1. gas-phase reaction ScCp3 → ScCp2 + Cp: a collision-limit estimate on r²SCAN-D4//PBE0-D3(BJ) with Lindemann falloff (remark: not checked against measurements) log10 of the upper-bound first-order rate constant (s⁻¹) at 300 °C under 100 Pa of N2 -4.6
2. the gas-phase reaction cyclo[C(CH3)(SiI3)CHCHCHCH] → cyclo[C(CH3)(SiI2)CHCHCHCH] + I: a collision-limit estimate on PBE0-D3(BJ) with Lindemann falloff (remark: not checked against measurements) log10 of the upper-bound first-order rate constant (s⁻¹) at 300 °C under 100 Pa of N2 -8.4
3. gas-phase reaction Al(C2H5)Cl2 → Al(C2H5)Cl + Cl: a collision-limit estimate on CCSD(T)//PBE0-D3(BJ) with Lindemann falloff (remark: not checked against measurements) log10 of the upper-bound first-order rate constant (s⁻¹) at 300 °C under 100 Pa of N2 -27.8
4. the gas-phase reaction EtCpH → cyclo[C(CH2)CH2CHCHCH] + CH3, EtCpH: 1-ethylcyclopentadiene: a collision-limit estimate on CCSD(T)//PBE0-D3(BJ) with Lindemann falloff (remark: not checked against measurements) log10 of the upper-bound first-order rate constant (s⁻¹) at 300 °C under 100 Pa of N2 -7.6